Calculated properties

SiH4* dissociation to SiH3* + H* on (CH3)3CN/Mo(110) with 1.7 (CH3)3CN species/nm², 1.75 nm² of surface per periodic cell | optB88-vdW//rev-vdW-DF2 (remark: the same calculation in rev-vdW-DF2 missed its lab check on clean surfaces' barriers; an adsorbed state may be short-lived; it may split as it lands; no saddle was found on the path) | forward barrier on the proposed reaction coordinate, measured from the adsorbed reactant: 0.00 eV
Al(CH3)ClF(ads) → AlClF(ads) + CH3(ads) on RuAl(100) with Al termination | RPBE//rev-vdW-DF2 (remark: no saddle, as the path falls straight to the products) | forward barrier on the proposed reaction coordinate, measured from the adsorbed reactant: 0.94 eV | highest energy on the proposed pathway, relative to the vapor-phase reactant: -0.61 eV
surface reaction SiH3I* → SiH3* + I* on the Si-terminated MnP-type RhSi(011) surface (axes b < a < c) | r2SCAN+rVV10//rev-vdW-DF2 (remark: the same calculation in rev-vdW-DF2 missed its lab check; a pose with a barely broken bond is lower; no saddle was found on the path) | forward barrier on the proposed reaction coordinate, measured from the adsorbed reactant: 0.39 eV
cyclo[CH(SiI)CHCHCHCH](ads) → cyclo[CH(Si)CHCHCHCH](ads) + I(ads) on the Si-terminated (111) surface of C54-TiSi2 | rev-vdW-DF2 (remark: this method missed its lab check; no saddle, as the path falls straight to the products) | forward barrier on the proposed reaction coordinate, measured from the adsorbed reactant: 0.21 eV
the reaction Al(C2H5)Cl* → Al(C2H5)* + Cl* on Al-terminated Al3Ta(110) | RPBE//rev-vdW-DF2 (remark: no saddle was found on the path; the top lies below the separated reactants or products) | forward barrier on the proposed reaction coordinate, measured from the adsorbed reactant: 0.31 eV
reaction Ru(CH3C(CH)CHC(CH2)CH3)(EtCp)* → Ru(EtCp)* + CH3C(CH)CHC(CH2)CH3* on Ru(10-15) | RPBE//rev-vdW-DF2 (remark: no saddle, as the path falls straight to the products) | forward barrier on the proposed reaction coordinate, measured from the adsorbed reactant: 1.51 eV
the reaction Mo(NH3)Br4* → MoBr4* + NH3* on Mo/N-terminated β-Mo2N(001) | rev-vdW-DF2 (remark: this method missed its lab check; no saddle was found on the path) | forward barrier on the proposed reaction coordinate, measured from the adsorbed reactant: 1.21 eV
reaction Rh(C2H4)(Cp)* → Rh(C2H4)* + (Cp)* on Rh(211) | r2SCAN+rVV10//rev-vdW-DF2 (remark: the same calculation in rev-vdW-DF2 missed its lab check; no saddle, as the path falls straight to the products; the slab's lower magnetic state isn't used) | forward barrier on the proposed reaction coordinate, measured from the adsorbed reactant: 0.05 eV
reaction Ni(iPr-amd)2* → Ni(iPr-amd)* + iPr-amd* on Al/Ni-terminated NiAl(110) precovered with 0.6 iPr-amd per nm², 1.64 nm² cell, iPr-amd: N,N'-diisopropylacetamidinate | rev-vdW-DF2 (remark: this method missed its lab check on clean surfaces' barriers; the barrier may be far too high, as the top wasn't joined to the reactant; no saddle, as the path falls straight to the products) | forward barrier on the proposed reaction coordinate, measured from the adsorbed reactant: 0.29 eV
SiFI(ads) → SiI(ads) + F(ads) on Si-terminated tetragonal MoSi2(112) | RPBE//rev-vdW-DF2 (remark: the surface itself rearranges; no saddle was found on the path) | forward barrier on the proposed reaction coordinate, measured from the adsorbed reactant: 0.82 eV
SiFI2* → SiI2* + F* on Ni/Si-terminated NiSi(111) | rev-vdW-DF2 (remark: this method missed its lab check; no saddle was found on the path) | forward barrier on the proposed reaction coordinate, measured from the adsorbed reactant: 0.51 eV
the reaction SiClN(C(CH3)(NCH3))(CH3)* → Me-amd* + SiCl* on Sc/Si-terminated ScSi(010) (axes c < a < b), Me-amd: N,N'-dimethylacetamidinate | RPBE//rev-vdW-DF2 (remark: the program warned about an electronic state; the barrier may be far too high, as the path may not begin at the reactant's lowest pose; no saddle was found on the path; further bonds break past the saddle) | forward barrier on the proposed reaction coordinate, measured from the adsorbed reactant: 0.54 eV
reaction AlCpCl* → AlCl* + (Cp)* on Al-terminated θ-CuAl2(001) | optB88-vdW//rev-vdW-DF2 (remark: the same calculation in rev-vdW-DF2 missed its lab check; no saddle was found on the path) | forward barrier on the proposed reaction coordinate, measured from the adsorbed reactant: 0.12 eV
reaction Al(CH3CH(CH2)CH3)(Cp)* → Al(CH3CH(CH2)CH3)* + (Cp)* on Al-terminated γ-TiAl(110) | RPBE//rev-vdW-DF2 (remark: no saddle, as the path falls straight to the products) | forward barrier on the proposed reaction coordinate, measured from the adsorbed reactant: 0.10 eV
TaNBr2* + HBr* formation from Ta(HBr)NBr2* on the (10-11) plane of ε-TaN with a terminating N layer | rev-vdW-DF2 (remark: this method missed its lab check; no saddle, as the path falls straight to the products; the top lies below the separated reactants or products) | forward barrier on the proposed reaction coordinate, measured from the adsorbed reactant: -0.03 eV
O-transfer step from adsorbed O3 to the Ir(111) surface, O3* → O2* + O* | rev-vdW-DF2 (remark: this method missed its lab check; it probably has a faster way to split; no saddle, as the path falls straight to the products; the top lies below the separated reactants or products) | forward barrier on the proposed reaction coordinate, measured from the adsorbed reactant: -0.01 eV | highest energy on the proposed pathway, relative to the vapor-phase reactant: -2.68 eV
reaction Al(CH3CH(CH2)CH3)(Cp)* → Al(Cp)* + CH3CH(CH2)CH3* on Al-terminated Al3Ti(110) | RPBE//rev-vdW-DF2 (remark: no saddle, as the path falls straight to the products; the top lies below the separated reactants or products) | forward barrier on the proposed reaction coordinate, measured from the adsorbed reactant: -0.03 eV
SiHF2* → SiF2* + H* on Co/Si-terminated CoSi(100) | RPBE//rev-vdW-DF2 (remark: a stray imaginary mode, so a lower structure may lie near; no saddle was found on the path) | forward barrier on the proposed reaction coordinate, measured from the adsorbed reactant: 0.16 eV
the reaction SiI2OH* → SiI2* + OH* on Si-terminated tetragonal WSi2(112) | r2SCAN+rVV10//rev-vdW-DF2 (remark: the same calculation in rev-vdW-DF2 missed its lab check; no saddle, as the path falls straight to the products) | forward barrier on the proposed reaction coordinate, measured from the adsorbed reactant: 0.08 eV
the reaction Al(C2H5)F2* → AlF2* + C2H5* on Al/Co-terminated CoAl(110) | r2SCAN+rVV10//rev-vdW-DF2 (remark: the same calculation in rev-vdW-DF2 missed its lab check; an earlier saddle may be higher; no saddle was found on the path; the slab's lower magnetic state isn't used; the top lies below the separated reactants or products) | forward barrier on the proposed reaction coordinate, measured from the adsorbed reactant: -0.06 eV | highest energy on the proposed pathway, relative to the vapor-phase reactant: -2.01 eV
AlH(CH3)* → Al(CH3)* + H* on Al/Sc-terminated Al3Sc(111) | RPBE//rev-vdW-DF2 (remark: no saddle was found on the path) | forward barrier on the proposed reaction coordinate, measured from the adsorbed reactant: 0.37 eV